amorphous indium zinc oxide with an atomic In:Zn ratio of 1:3, O atom (neighbours Zn at 1.99 Å (which has 3 O), Zn at 2.06 Å (4 O), In at 2.12 Å (5 O), In at 2.19 Å (6 O); 2.0 Å from the defect) at an O vacancy (charge 0; the missing O was bonded to 3 In and 1 Zn; nearest metals In at 1.8 Å, In at 2.0 Å, Zn at 2.5 Å, In at 2.7 Å and In at 3.5 Å) by r²SCAN ΔSCF (remark: not checked against measurements; a learned potential made the glass; it may ionize in a larger cell) => O 1s BE shift vs. mean O BE of the defect-free film 0.14 eV
a single Mo adatom at an A step (with a square microfacet) of Ti(0001) by r²SCAN+rVV10 (remark: this method missed its lab check on metal adatoms; the adatom is metastable, as it's lower once it enters or rearranges the surface) => adatom adsorption energy at the lower step edge, referenced to the isolated atom (negative if bound) -5.135 eV
C-type Sc2O3, oxygen vacancy neighboring a hydrogen interstitial defect, q = -1, point group C1 by PBEsol at r²SCAN's lattice => average H–Sc bond length (2 bonds of the defect H, 80-site supercell, single k-point) 2.015 Å
gaseous CoCp(CO)(OH2)⁻, in loosely held pieces, anion of: aqua(carbonyl)(cyclopentadienyl)cobalt by ωB97M-V//ωB97X-D3(BJ) (remark: spin-contaminated) => spin multiplicity of the ground state 2
zincite (ZnO), substitutional nickel impurity at the zinc site, charge 0, spin 1, about Cs symmetry, nucleus: Zn with 4 O at 1.97 to 1.98 Å, 3.28 Å from the atom with the most spin, mean of 2 alike by DD-PBE0 on HSE06 geometries (remark: rough, as it's sensitive to the k-mesh; the isotropic part lacks core polarization) => a_iso(⁶⁷Zn) -0.99 MHz, ⁶⁷Zn dipolar hyperfine coupling T (A∥ = a_iso + 2T) 0.13 MHz
the transition state of the gas-phase oxidative addition Pt(CH3)2(cod) + HF → PtH(CH3)2(cod)F, singlet path; cod: 1,5-cyclooctadiene by ωB97X-D3(BJ) => magnitude of the imaginary wavenumber 1118 cm⁻¹, Hirshfeld charge of the first reactant fragment 0.26 e
amorphous Si4O5N2, reaction Si-N + HCl → Si-Cl + H-N of one molecule with one Si-N bond, at one 1.73 Å bond picked as typical, with the attacked Si bonded to 2 O and 2 N, and the leaving N to 3 Si at angles of 123° and 125° to the bond by rev-vdW-DF2 on r²SCAN+rVV10 geometries (remark: not checked against measurements; a learned potential made the glass) => energy of the molecular precursor state relative to the gas-phase molecule plus the empty glass 0.49 eV
solid C12H36ClN2SbSi4 (SMILES C[Si](C)(C)[N]([Sb]([Cl])[N]([Si](C)(C)C)[Si](C)(C)C)[Si](C)(C)C), molecular crystal, space group P21/c, 4 formula units per primitive cell by rev-vdW-DF2 => shortest Sb···H contact between neighbouring molecules 3.18 Å
reaction NiCp(NO)* → Ni(Cp)* + NO* on Ni/Si-terminated NiSi(111) precovered with 5.2 CH3 per nm², cell cross-section 1.16 nm^2 by harmonic transition-state theory on r²SCAN+rVV10//rev-vdW-DF2 (remark: the same calculation in rev-vdW-DF2 missed its lab check on clean surfaces' barriers; the layer rearranges into a higher form than its reference, and a lower one may exist; an adsorbed state may be short-lived; may be too fast, as any rise to the separated fragments isn't counted) => log10 of the forward rate coefficient in s⁻¹ at 200 °C 9.7, log10 of the forward rate coefficient in s⁻¹ at 300 °C 10.2, log10 of the forward rate coefficient in s⁻¹ at 400 °C 10.5
amorphous gallium zinc oxide with an atomic Ga:Zn ratio of 1:1, O atom (neighbours Ga at 1.83 Å (which has 4 O), Ga at 1.83 Å (4 O), Zn at 1.99 Å (4 O)), non-defective cell, melt-quench realization 4, spectrum broadened by 1 eV, photon energies calibrated using the experimental ZnO peak by LAK with a full core hole on r²SCAN geometries (remark: not checked against measurements; a learned potential made the glass) => O K-edge absorption cross section at the 1st of 2 peaks 1.02 Mb, σ_abs at O K-edge peak 2 of 2 0.82 Mb
wurtzite-structure CdSe (P6₃mc) with an Br concentration of 1.1×10²¹ cm⁻³, i.e. 6.25% of the Se replaced, non-SOC calculation, ordered array of charge-neutral dopants, undoped r2SCAN+rVV10 cell parameters by DFT (r2SCAN) (remark: not checked against measurements) => impurity scattering potential for electrons (rms matrix element times cell volume) at q = 0.45 Å⁻¹ and 0.98 eV from the conduction band edge 33 eV Å³
gaseous Rh(cod), name: (1,5-cyclooctadiene)rhodium by G0W0@ωB97X-D3(BJ)//ωB97X-D3(BJ) (remark: not checked against measurements) => binding energy of the occupied level numbered 19 from the HOMO, degenerate sets counted once 17.0 eV, binding energy of the occupied level numbered 20 from the HOMO, degenerate sets counted once 17.9 eV, binding energy of the occupied level numbered 21 from the HOMO, degenerate sets counted once 19.2 eV, binding energy of the occupied level numbered 22 from the HOMO, degenerate sets counted once 21.2 eV, binding energy of the occupied level numbered 23 from the HOMO, degenerate sets counted once 21.8 eV, binding energy of the occupied level numbered 24 from the HOMO, degenerate sets counted once 24.0 eV
monoclinic ZrO2 (space group P21/c), Y on Zr's site next to interstitial H, charge -1, spin 1/2, about C1 symmetry, nucleus: Zr with 7 O at 2.03 to 2.29 Å, 3.32 Å from the atom with the most spin by PBEsol on HSE06 geometries (remark: not checked against measurements; this charge is never the stable one) => CQ(⁹¹Zr) -21.1 MHz
AlSb (space group F-43m), N on Sb's site, charge -1, 1 unpaired electron by PBEsol (partly with r²SCAN force constants) + T-matrix (remark: not checked against measurements; the defect's scattering is probably a little low; a charged defect's resonance can depend on the cell's size; leaves out scattering by the defect's spin or reorientation) => f_res,min from the phonon scattering phase shifts, sharp or broad resonance 2.8 THz
rock salt GaN with Ca on 25% of the cation sites and Ge on 25% of the cation sites, stress-free, one quasi-random Ga24Ca12Ge12N48 cell by r²SCAN+rVV10 => average volume per cation 22.06 Å^3
an extra Co atom in amorphous La2O3, charge +3, mean over cells' lowest sites by DFT (r2SCAN) (remark: this method missed its lab check; a learned potential made the glass; charge or spin leaves the guest in some cells; an electronic state is unsure) => shortest Co–X distance (X = any atom) 1.77 Å
amorphous In-Ga-Zn oxide (In:Ga:Zn = 5:1:6), Zn atom (bonded to 4 O at 1.90 to 2.13 Å), defect-free, quenched sample 5 by r²SCAN with semicore states (remark: such values missed their lab check; a learned potential made the glass) => ⁶⁷Zn quadrupolar coupling constant C_Q 25.3 MHz
amorphous SiO2 slab bearing 4.1 OH per square nanometer of surface, band of the O-H stretch of hydrogen-bonded OH bonded to Si (the 2nd highest in wavenumber of 3 such; one mode per cell) at the reacting site after the step O-H* + SiMe3(OMe) → O-SiMe2(OMe)* + CH4, supercell cross-section 1.5 nm² by r²SCAN+rVV10 (remark: such values missed their lab check in r2SCAN+rVV10; one small patch, and a learned potential made the glass; the product may have lower forms) => harmonic vibrational frequency 3368 cm⁻¹, harmonic frequency with H replaced by D 2457 cm⁻¹
O vacancy with 2 F atoms added near the interface between amorphous SiO2 and β-Ga2O3(-201), distance into β-Ga2O3 from interface 1: 1.0 Å by HISS (remark: one site in one model; not checked against measurements) => passivation reaction energy (negative if exothermic) exchanging atoms with F2 molecules (Fermi level at mid-gap of β-Ga2O3) -6.58 eV, passivation reaction energy (negative if exothermic) from 2 HF, releasing H2 (Fermi level at mid-gap of β-Ga2O3) -0.50 eV
Al(Me-amd)(CH3)2 adsorbed on Al/Cu-terminated θ-CuAl2(101), Me-amd: N,N'-dimethylacetamidinate by r²SCAN+rVV10//rev-vdW-DF2 (remark: the same calculation in rev-vdW-DF2 missed its lab check) => adsorption energy E_ads (negative = bound) -1.61 eV, energy of formation from Al(s), CH4(g), NH3(g) and H2(g) 3.64 eV
initially bare tetragonal SrTiO3(001), TiO2-ended, after replacing 7.4 O per nm² by 2 F each, 1.21 nm² cell by HSE06//r²SCAN+rVV10 (remark: a rebuilt layer, which a real surface needn't reach; the slab may be too thin) => HOMO level of the slab's upper half relative to vacuum -7.83 eV, lowest empty level of the top half of the slab, measured from vacuum -3.70 eV
amorphous oxide with a metal composition of In:Ga:Zn = 1:3:6, Ga atom (bonded to 4 O; 3.74 Å from the defect) at interstitial H (charge +1; as a hydroxyl; nearest metals Zn at 2.4 Å, Zn at 2.4 Å, Zn at 2.6 Å, Ga at 2.8 Å and Zn at 2.8 Å) by HSE06 on r²SCAN geometries (remark: such values missed their lab check; a learned potential made the glass; includes a lasting rearrangement of the glass) => ⁷¹Ga NMR quadrupolar coupling parameter C_Q -12.2 MHz
diffusion of the interstitial N along the coincidence interface of tetragonal MoSi2(110) with Ti(0001), 4:9 lattice match, 0.1° rotation, strains of 2.8% and 2.5% in Ti by RPBE (remark: the same calculation in r2SCAN missed its lab check; an idealized interface; the defect probably lies lower away from the interface) => migration energy barrier in the [-111] direction 1.23 eV, migration energy barrier for the in-plane direction perpendicular to [-111] 1.23 eV, excess migration barrier over bulk for the easiest direction 0.36 eV, migration barrier in the easiest direction minus the bulk's, plus the segregation energy -4.71 eV
Ni_i in amorphous Zn2SiO4, EF − E_VBM = Eg/2 by PBEsol on r²SCAN geometries (remark: not checked against measurements; a learned potential made the glass) => most stable charge state 2 e
amorphous In-Ga-Zn oxide (In:Ga:Zn = 10:1:1), In atom (neighbours O at 2.05, 2.07, 2.08 and 2.13 Å; nearest metal In at 3.19 Å; 2.28 Å from the defect) at an O vacancy (charge +2; the missing O was bonded to 4 In; nearest metals In at 2.3 Å, In at 2.5 Å, In at 2.5 Å, In at 3.1 Å and In at 3.6 Å) by HSE06 ΔSCF on r²SCAN geometries (remark: not checked against measurements; a learned potential made the glass; without the cell's charged background, about 0.2 eV higher per unit of positive charge) => In 3d BE shift vs. mean In BE of the defect-free film 0.77 eV
AlCl3 adsorbed on the Al-terminated (110) face of Al3Ti after preadsorption of 3.6 CH3CH(CH3)O species per nm², cell cross-section 1.4 nm^2 by rev-vdW-DF2 (remark: this method missed its lab check on clean surfaces; the layer rearranges into a higher form than its reference, and a lower one may exist; an adsorbed state may be short-lived) => adsorption energy E_ads (negative = bound) -1.93 eV, E_ads − E_ads(clean surface), positive if weaker 0.13 eV
second transition state in the aqueous oxidation of the Ge-Si bond of GeH(SiH3)(OH)-SiH3 (a cluster model of SiGe) by H2O2 with HCl, 3 further explicit waters, etchant at 1 mol/L, its parts already together, multistep oxidation; at this point: Ge-Si breaks by ωB97M-V/SMD//B3LYP-D4 => WBI of the Ge–Si bond to the leaving group 0.67, q_IAO(central Ge) 0.31 e, leaving Si atom charge (IAO) 0.72 e
GaP (space group F-43m), Ga vacancy at the P-core 30° Shockley partial, Burgers vector 1/6⟨112⟩, line along ⟨110⟩, glide plane (111), core structure: glide set, with its core atoms paired along the line, one defect per 15.4 Å of line by HSE06 on r²SCAN geometries (remark: not checked against measurements; a neighbour fills the vacancy at the core or in the bulk) => most stable charge state at the dislocation core with the Fermi level at mid-gap -1 e, most stable charge state in the bulk with the Fermi level at mid-gap -2 e, (+3/+1) transition level above the bulk valence band maximum for the defect in bulk material 0.37 eV, (+1/-2) transition level above the bulk valence band maximum for the defect in bulk material 1.01 eV, (-2/-3) transition level above the bulk valence band maximum for the defect in bulk material 1.12 eV
Si-N cleavage reaction in silicon nitride wet etching by aqueous HF2⁻ (model cluster Si(OH)3-NHSiH3), extra explicit waters: 6, etchant: 1 M, mechanism: associative by PBE0-D3(BJ)/SMD//B3LYP-D4 (remark: this method missed its lab check; ωB97M-V's Si-N barriers are far below those from measured etch rates) => ΔG‡ at 25 °C (maximum rise in G from the reactants or any prior minimum) 55.0 kJ/mol, common logarithm of the transition-state theory (TST) rate per bond per second in 1 molar etchant at 25 °C 3.2
cubic Y2O3 (space group Ia-3), Co on Y's site, charge +2, spin 3, on the Y site with 6 O at a mean 2.28 Å, about C1 symmetry, nucleus: Co with 4 O at 1.83 to 1.85 Å, part of the defect and with the most spin by PBEsol on HSE06 geometries (remark: transition-metal guests' couplings missed their lab check; a lower, rearranged state exists; the orbital term is left out, and may be large) => isotropic hyperfine coupling constant of ⁵⁹Co -93.1 MHz, ⁵⁹Co dipolar hyperfine term A_dip (A∥ = A_iso + 2A_dip) -0.18 MHz
h-BN, boron-on-nitrogen antisite defect neighboring a substitutional magnesium impurity at the boron site, at the measured lattice, charge +2, spin 1/2, about Cs symmetry, nucleus: B with 3 N at 1.44 to 1.47 Å, 2.66 Å from the atom with the most spin, mean of 2 alike by r²SCAN on HSE06 geometries (remark: in a test radical the isotropic part was over 25% off the all-electron value) => isotropic ¹¹B hyperfine coupling constant 5.56 MHz, axial part b of the boron-11 hyperfine tensor (where A∥ = a + 2b) 0.94 MHz
thermal ALD of Rh on Rh(100) from Rh(MeCp)(chd), then CH3OH, doses: 10 Pa for 2 s then 100 Pa for 10 s, with 5 s purges, chd: 1,3-cyclohexadiene by a mean-field microkinetic model on RPBE//rev-vdW-DF2 (worse than guessing on published processes) (remark: this model missed its lab check; the model has no sink for the precursor's carbon, so any that stays limits growth; no growth of Rh; that may be false, as this functional puts deposition too far uphill) => net Rh deposition per ALD cycle at 100 °C 0.00 atoms/nm², net Rh deposition per ALD cycle at 200 °C 0.00 atoms/nm², net Rh deposition per ALD cycle at 300 °C 0.00 atoms/nm², net Rh deposition per ALD cycle at 400 °C 0.00 atoms/nm²